crystal; symmetry; method; formation energy [eV per atom]
GaNbF6; R-3; r2SCAN meta-GGA; -2.94
MnSn2NbO8; Cmmm; r2SCAN+U; -2.24